We ran r²SCAN on a film of NbGa3 on diamond(001) and found that its interface energy is 4.36 J/m2. When a film of Lu5Si3 on 4H-SiC(0001) is calculated with r²SCAN, the interface energy is 1.70 J/m2. We ran r²SCAN on a film of ZrGe on diamond(001) and found that its interface energy is 2.93 J/m2. When a film of Tm on BAs(001) is calculated with r²SCAN, the interface energy is -1.34 J/m2.